At the transition-state theory on HSE06-D3(BJ)//r2SCAN+rVV10 level, H2 adsorbed on methylated amorphous SiO2 (a model of SiOCH), with 2.8 Si-CH3 and 1.4 OH per nm², carrying the product of O-H* + Ru(cymene)(chd) → O-Ru(cymene)(chd·H)* (surface cell area 1.45 nm², p = 10 Pa) (remark: not checked against measurements; one patch of a glass that a learned potential made; the slab may have a lower form) shows a log10 θ_eq of the intact molecule at 250 °C, neglecting reactions of -7.7.